I6In2RbY in R3 | r2SCAN | static permittivity 11.6
CN4Si3 in Pm | PBEsol (remark: doubtful) | static permittivity 9.2
K2ThSnS4 in P2/m, on the lattice of Tl2ThSnS4 | PBEsol | static permittivity 20.2
AgAlO2 in P63/mmc, +3% uniaxial strain along [0001] | PBEsol+D3(BJ) | static permittivity 11.2
BrClS2Sn3 in Cm | PBEsol (remark: doubtful) | static permittivity 68.5
FNa3Te in Pm-3m, at 2 GPa | PBEsol | static permittivity 9.1
GaNaO2 in I-42d, -2% biaxial strain in the (100) plane | PBEsol | static permittivity 7.4
Lu2Ag2Se3S in Cm, at 2 GPa | r2SCAN | static permittivity 13.6
ordered YIn1.5Ga1.5N4 in P3m1 | PBEsol (remark: doubtful) | static permittivity 13.5
Cl4Cs2I2Te in I4/mmm, at 4.5 GPa | PBEsol | static permittivity 9.6
Ga7P5As2 in R3m | PBEsol (remark: doubtful) | static permittivity 13.4
Mg2AgAlS4 in I-42m | PBEsol | static permittivity 7.4
BaLi2O4Sn in I-42m | r²SCAN+D3(BJ) | static permittivity 10.2
Br6Cs2FrK3 in C2/m | PBEsol | static permittivity 5.7
Cu3In2O6Y in C2/m | PBEsol (remark: doubtful) | static permittivity 10.6
CdSSe2Te3Zn5 in Cm | PBEsol (remark: doubtful) | static permittivity 11.0
AuBiCsK in Ama2 | r2SCAN (remark: doubtful) | static permittivity 12.7
Cd2MgS6Zn3 in P3m1 | PBEsol | static permittivity 9.0
C4GeHfTi2 in P3m1 | PBEsol (remark: doubtful) | static permittivity 28.3
Ba2BeN2 in I4/mmm, -0.75% uniaxial strain along [100] | r2SCAN (remark: doubtful) | static permittivity 34.1
AlNbO4 in P2/c | PBEsol | static permittivity 23.0; vs experimental value: AlNbO4 (C2/m): static permittivity = 12 (ceramic, microwave frequency)
ordered MgAl0.5Ga1.5O4 in R-3m, +1.5% shear strain between [11-20] and [1-100] | PBEsol | static permittivity 9.8
MgO7Sb2Zn in C2 | r²SCAN+D3(BJ)-ATM | static permittivity 10.6
Ag2AuF6Na3 in C2/m, -0.8% biaxial strain in the (001) plane | r2SCAN | static permittivity 5.4
ordered Ba0.5Sr0.5ScS3 in Cm | r2SCAN | static permittivity 13.2
Br3In2Na in Immm | r2SCAN | static permittivity 26.4
ordered YTlTe0.5S1.5 in Cm | PBEsol | static permittivity 25.2
Ga4SnO8 in C2/m | PBEsol | static permittivity 10.4
InVO4 in I41/a, on the lattice of ScVO4 | r2SCAN | static permittivity 18.7
As2CsMg4P in P4/mmm, +1% biaxial strain in the (100) plane | PBEsol (remark: doubtful) | static permittivity 14.5
MgCd4Te2S3 in Cm | PBEsol (remark: doubtful) | static permittivity 10.3
O6SrTa2 in C2/m, +2.4% shear strain between [100] and [010] | PBEsol | static permittivity 13.0; vs experimental value: unstrained O6SrTa2 (phase not stated): static permittivity = 110